First-principles data

Within SevenNet-0 (machine-learned potential), neutral interstitial O in OSn$_3$Ti$_5$ (space group P6$_3$/mcm) (36-atom cell, from the pure elements) is found to have a formation enthalpy of -2.79 eV.
Neutral interstitial Ga in Au$_3$Ga$_2$Y (space group P-1) (24-atom cell, from the pure elements) was studied in HSE06 (remark: doubtful: it includes the strain energy of another functional's geometry), where its formation enthalpy equals 1.01 eV.
Within HSE06, a neutral N vacancy (site 5 of 8) in Y3Sc5N8 (space group Cm) (32-atom cell, from the pure elements) (remark: doubtful: it includes the strain energy of another functional's geometry) is found to have a formation enthalpy of 3.63 eV.
A neutral Li interstitial in CdO (space group Fm-3m) (32-atom cell, O-rich) was studied in LDA (remark: doubtful: it includes the strain energy of another functional's geometry), where its formation enthalpy equals -0.89 eV.
Within r2SCAN+rVV10, the neutral La vacancy in Co$_2$LaZn$_5$ (space group Immm) (32-atom cell, from the pure elements) (remark: doubtful: it includes the strain energy of another functional's geometry) is found to have a formation enthalpy of 4.74 eV.
A neutral Pd vacancy (next to 4 Se and 2 Te) in Pd2TeSe3 (space group Pc) (24-atom cell, from the pure elements) was studied in PBEsol, where its formation enthalpy equals 0.89 eV.
Within LDA, a neutral H interstitial in CaGa2O4 (space group Fd-3m) (28-atom cell, from the pure elements) (remark: doubtful: it includes the strain energy of another functional's geometry) is found to have a formation enthalpy of 1.52 eV.
A neutral Bi vacancy (site 1 of 3) in Ba2YAg3Bi4 (space group P-4m2) (30-atom cell, from the pure elements) was studied in r2SCAN, where its formation enthalpy equals 0.73 eV.
A neutral O interstitial in MgYPd5P2 (space group P4/mmm) (36-atom cell, from the pure elements) was studied in HSE06 (remark: doubtful: it includes the strain energy of another functional's geometry), where its formation enthalpy equals -0.17 eV.
The neutral Cd vacancy (site 3 of 3) in Cd$_3$HgS$_5$Zn (space group P1) (30-atom cell, from the pure elements) was studied in PET-OMAD-S (machine-learned potential), where its formation enthalpy equals 3.93 eV.
Within r2SCAN+SOC, a neutral Pt antisite on the Mg site (site 2 of 3) in AlMg$_5$Pt$_6$ (space group Immm) (24-atom cell, from the pure elements) (remark: doubtful: it includes the strain energy of another functional's geometry) is found to have a formation enthalpy of 1.51 eV.
Neutral C at an interstitial site in In$_3$La$_9$N$_2$ (space group P-3m1) (28-atom cell, from the pure elements) was studied in r2SCAN, where its formation enthalpy equals -1.47 eV.